Computed values

At the B2GP-PLYP-D3(BJ)//ωB97X-D3(BJ) level, the gas-phase dissociative electron attachment e⁻ + YH(NHMe)2 → YH(NHMe) + NHMe⁻ (remark: not checked against measurements) shows a thermodynamic threshold energy at 0 K of 3.56 eV.

At the r²SCAN-D4//ωB97X-D3(BJ) level, the gas-phase dissociative electron attachment e⁻ + ScH(OMe)2 → Sc(OMe)2⁻ + H (remark: not checked against measurements) shows a thermodynamic threshold energy at 0 K of 2.47 eV.

At the B2GP-PLYP-D3(BJ)//ωB97X-D3(BJ) level, dissociative ionization of gaseous Ru(CO)₂ to Ru(CO)⁺ + CO + 2e⁻ by electron impact (remark: not checked against measurements) shows a thermodynamic threshold energy at 0 K of 9.77 eV.

According to PBE0-D3(BJ)//ωB97X-D3(BJ), the gas-phase dissociative ionization e⁻ + InF2Cl → InFCl + F⁺ + 2 e⁻ (remark: not checked against measurements) has a thermodynamic threshold energy at 0 K of 21.68 eV.

At the B2GP-PLYP-D3(BJ)//ωB97X-D3(BJ) level, the gas-phase electron–MoOCl(OH) collision process yielding the MoO(OH)⁺ fragment ion, a neutral Cl atom and 2 free electrons (remark: not checked against measurements) shows a thermodynamic threshold energy at 0 K of 12.21 eV.

According to B2GP-PLYP-D3(BJ)//ωB97X-D3(BJ), the gas-phase dissociative ionization e⁻ + Ti(CH2SiMe3)Cl3 → TiCl3 + CH2SiMe3⁺ (rearranged) + 2 e⁻ (remark: not checked against measurements) has a thermodynamic threshold energy at 0 K of 9.04 eV.

At the CCSD(T)//ωB97X-D3(BJ) level, dissociative electron capture by gaseous In(O)H to give InO⁻ and atomic hydrogen (remark: not checked against measurements) shows a thermodynamic threshold energy at 0 K of 0.17 eV.

According to r²SCAN-D4//ωB97X-D3(BJ), the gas-phase dissociative electron attachment e⁻ + AlHEt2 → AlHEt + C2H5⁻ (remark: not checked against measurements) has a thermodynamic threshold energy at 0 K of 3.38 eV.

According to r²SCAN-D4//ωB97X-D3(BJ), the gas-phase ion-pair formation e⁻ + Pt(CO)2(NCMe) → Pt(CO)2⁻ + MeCN⁺ + e⁻ (NCMe: acetonitrile) (remark: not checked against measurements) has a thermodynamic threshold energy at 0 K of 11.03 eV.

According to r²SCAN-D4//ωB97X-D3(BJ), the gas-phase ion-pair formation e⁻ + AsHMe → AsMe⁺ + H⁻ + e⁻ (remark: not checked against measurements) has a thermodynamic threshold energy at 0 K of 10.90 eV.

At the B2GP-PLYP-D3(BJ)//ωB97X-D3(BJ) level, the gas-phase dissociative ionization e⁻ + TiCl3(NHMe) → TiCl3 + NHMe⁺ (rearranged) + 2 e⁻ (remark: not checked against measurements) shows a thermodynamic threshold energy at 0 K of 9.42 eV.

At the CCSD(T)//ωB97X-D3(BJ) level, the gas-phase dissociative electron attachment e⁻ + GaMe2(OH2) → GaMe(OH2) + CH3⁻ (remark: not checked against measurements) shows a thermodynamic threshold energy at 0 K of 1.41 eV.

According to PBE0-D3(BJ)//ωB97X-D3(BJ), dissociative electron capture by gaseous MoCl₂(CO)₂ to give MoCl(CO)₂⁻ and atomic chlorine (remark: not checked against measurements) has a thermodynamic threshold energy at 0 K of 1.57 eV.

At the r²SCAN-D4//ωB97X-D3(BJ) level, the gas-phase dissociative ionization e⁻ + InMe3(C2H4) → InMe2(C2H4)⁺ + CH3 + 2 e⁻ (remark: not checked against measurements) shows a thermodynamic threshold energy at 0 K of 7.93 eV.

According to PBE0-D3(BJ)//ωB97X-D3(BJ), the gas-phase dissociative ionization e⁻ + SiEtCl → SiEt + Cl⁺ + 2 e⁻ (remark: not checked against measurements) has a thermodynamic threshold energy at 0 K of 17.47 eV.

At the B2GP-PLYP-D3(BJ)//ωB97X-D3(BJ) level, the gas-phase dissociative electron attachment e⁻ + Ru(allyl)I(CO)3 → RuI(CO)3 + allyl⁻ (remark: not checked against measurements) shows a thermodynamic threshold energy at 0 K of 2.41 eV.